DFT results

LAK on r2SCAN geometries run on non-crystalline InGaZnO4, H atom (neighbours Ga at 1.57 Å (which has 3 O); nearest O at 2.46 and 2.60 Å) at an O vacancy holding one H (charge 0; as H on metal; the missing O was bonded to 2 In and 1 Ga; nearest metals Ga at 2.1 Å, Ga at 2.3 Å, In at 2.5 Å, In at 2.7 Å and In at 3.4 Å) (remark: a learned potential made the glass; it may ionize in a larger cell; this form is never the stable one in HSE06) finished: integrated s spin density within the atom's PAW sphere = 0.004 electrons